{"formula": "orthorhombic CaTi2SnO6", "sg": "Amm2", "xc": "r²SCAN", "remark": "signs depend on the cell's orientation", "electronic contribution to the electro-optic coefficient r51 [pm/V]": -3.52, "electronic contribution to the electro-optic coefficient r42 [pm/V]": -3.35, "electronic contribution to the electro-optic coefficient r13 [pm/V]": -3.34, "electronic contribution to the electro-optic coefficient r23 [pm/V]": -3.14, "electronic contribution to the electro-optic coefficient r33 [pm/V]": -1.50}
{"formula": "Ta3AlC2 MAX phase", "xc": "r²SCAN", "electron–phonon coupling constant λ": 0.08, "partial λ of the lowest three phonon branches relative to λ_tot [%]": 21, "superconducting transition temperature [K]": 0.00, "anisotropic superconducting transition temperature [K]": 0.00, "γ (with electron-phonon mass enhancement) [mJ/(K² mol of formula units)]": 0.97, "N_↑(EF) + N_↓(EF) [per eV per atom]": 0.06}
{"formula": "YInO3", "sg": "P63cm", "case": "holes", "xc": "HSE06 + spin-orbit coupling", "Seebeck coefficient at 600 K and a carrier concentration of 1e+18 cm⁻³ [μV/K]": 804, "Seebeck coefficient at 600 K and a carrier concentration of 1e+19 cm⁻³ [μV/K]": 606, "Seebeck coefficient at 600 K and a carrier concentration of 1e+20 cm⁻³ [μV/K]": 408, "Seebeck coefficient at 600 K and a carrier concentration of 1e+21 cm⁻³ [μV/K]": 212}
{"formula": "Ta3W(PO4)6", "sg": "R3", "xc": "r²SCAN+U", "root-mean-square displacement of Ta along one axis at 298 K [Å]": 0.063, "root-mean-square displacement of W along one axis at 298 K [Å]": 0.068, "root-mean-square displacement of P along one axis at 298 K [Å]": 0.072, "root-mean-square displacement of O along one axis at 298 K [Å]": 0.109}
{"formula": "SrHfSiO5", "sg": "C2/c", "xc": "r²SCAN", "remark": "has imaginary modes", "largest imaginary phonon frequency [cm-1]": -21, "phonon cutoff frequency [cm-1]": 992, "ωLO,max at Γ [cm-1]": 981}
{"formula": "monoclinic ordered In0.125Ga0.875N", "sg": "Cm", "case": "holes", "xc": "r²SCAN + spin-orbit coupling", "Seebeck coefficient at 600 K and a carrier concentration of 1e+18 cm⁻³ [μV/K]": 719, "Seebeck coefficient at 600 K and a carrier concentration of 1e+19 cm⁻³ [μV/K]": 521, "Seebeck coefficient at 600 K and a carrier concentration of 1e+20 cm⁻³ [μV/K]": 326, "Seebeck coefficient at 600 K and a carrier concentration of 1e+21 cm⁻³ [μV/K]": 148}
{"formula": "orthorhombic aluminum orthovanadate", "sg": "C2221", "case": "holes", "xc": "HSE06 + spin-orbit coupling", "Seebeck coefficient at 900 K and a carrier concentration of 1e+18 cm⁻³ [μV/K]": 844, "Seebeck coefficient at 900 K and a carrier concentration of 1e+19 cm⁻³ [μV/K]": 645, "Seebeck coefficient at 900 K and a carrier concentration of 1e+20 cm⁻³ [μV/K]": 447, "Seebeck coefficient at 900 K and a carrier concentration of 1e+21 cm⁻³ [μV/K]": 247}
{"formula": "CsCuF4", "sg": "I4/mcm", "case": "holes", "xc": "r²SCAN + spin-orbit coupling", "remark": "The holes are so heavy that they may hop rather than move in bands, which the calculation assumes", "Seebeck coefficient at 300 K and a carrier concentration of 1e+18 cm⁻³ [μV/K]": 799, "Seebeck coefficient at 300 K and a carrier concentration of 1e+19 cm⁻³ [μV/K]": 601, "Seebeck coefficient at 300 K and a carrier concentration of 1e+20 cm⁻³ [μV/K]": 402, "Seebeck coefficient at 300 K and a carrier concentration of 1e+21 cm⁻³ [μV/K]": 206}
{"formula": "tetragonal Ba4YCuW2O12", "sg": "P4/mmm", "xc": "HSE06 + spin-orbit coupling", "Seebeck coefficient Sa of the undoped material at 900 K [μV/K]": -441, "thermopower S (undoped, c direction, 900 K) [μV/K]": 1006}
{"formula": "orthorhombic Ba2Sc2O5", "sg": "Pbam", "xc": "r²SCAN", "mean onsite force constant of the barium atoms [N/m]": 109, "mean onsite force constant of the scandium atoms [N/m]": 288, "mean onsite force constant of the oxygen atoms [N/m]": 143}
{"formula": "monoclinic NaBaSbS3", "sg": "P21/c", "case": "electrons", "xc": "r²SCAN + spin-orbit coupling", "largest ratio of power factor to scattering time at 300 K [×10¹⁰ W/(m K² s)]": 9.7, "largest ratio of power factor to scattering time at 600 K [×10¹⁰ W/(m K² s)]": 20, "largest ratio of power factor to scattering time at 900 K [×10¹⁰ W/(m K² s)]": 28}
{"formula": "hexagonal BaGa(BO3)F2", "sg": "P63/m", "xc": "r²SCAN", "dω_max/dP [cm-1/GPa]": 5.5, "mode Grüneisen parameter γ(ω_max)": 0.31, "minimum of −∂ln ωi/∂ln V over modes with ωi ≥ 50 cm-1": -0.24, "bulk modulus of elasticity [GPa]": 72}